Calculated properties

1. HfPt2Zn [P4/mmm]: DFT (LDA) (remark: doubtful) mean Fermi velocity ⟨vF⟩ 4.430 10⁵ m/s
2. BaSbSi [P-6m2, no. 187], in the BaGeSi lattice: sX-LDA (remark: doubtful) mean Fermi velocity ⟨vF⟩ 7.073 10⁵ m/s
3. Hf2TaN [Cmmm]: OFR2 (remark: doubtful) mean Fermi velocity ⟨vF⟩ 4.242 10⁵ m/s
4. AlMgPt2 [P4/mmm, no. 123]: hybrid DFT (HSE06) (remark: doubtful) mean Fermi velocity ⟨vF⟩ 12.25 10⁵ m/s
5. AlIn3 [Cmmm, no. 65]: optPBE-vdW (remark: doubtful) mean Fermi velocity ⟨vF⟩ 11.78 10⁵ m/s
6. AuPd [I41/amd]: hybrid DFT (HSE06) (remark: doubtful) mean Fermi velocity ⟨vF⟩ 7.721 10⁵ m/s
7. HgYAuGa [F-43m], on the lattice of MgYAuGa: rSCAN (remark: doubtful) mean Fermi velocity ⟨vF⟩ 9.271 10⁵ m/s
8. CaMg3 [Pm-3m, no. 221], in the Mg3Y lattice: rMS-RPBEl (remark: doubtful) mean Fermi velocity ⟨vF⟩ 7.685 10⁵ m/s